First-principles data

compound & space group & system & method & result \\
\hline
Fe2WCSn & P4/mmm & on the lattice of Fe2CrCSn & DFT (LDA) & density of electronic states g(E) within roughly 0.2 eV on either side of the Fermi level 0.731 states/eV per atom; spin polarization P close to the Fermi level -35.26 %; maximum site-projected spin moment 1.628 μ_B \\
tetragonal NiPt2Fe & P4/mmm, tetragonal & - & MACE-MPA-0 (machine-learned potential) & cell volume per atom 14 Å³/atom \\